First-principles data

* SiH2Cl2 on W(110) precovered with 0.5 ML O in threefold hollow sites, (2×1) cell, coverage 0.88 per nm², intact: r2SCAN+rVV10 (remark: at best metastable, as a reacted form is lower in r2SCAN+rVV10) shortest nonbonded distance from adsorbate Cl to surface W 3.50 Å, largest change in Si-Cl bond length on adsorption 0.012 Å, largest change in Si-H bond length on adsorption -0.004 Å